{"formula": "V_O near the m-ZrO₂(001)/a-SiO₂ interface", "case": "z = 0.6 Å into a-SiO₂ (z = 0 at interface 1), bonding neighbors: 1 Si, 1 Zr", "xc": "r2SCAN", "remark": "one site in one model; shallow levels aren't counted", "stable charge q for EF at the VBM of monoclinic ZrO₂ [e]": 2, "lowest-formation-energy charge state for EF at the conduction band edge of m-ZrO₂ [e]": 0.00}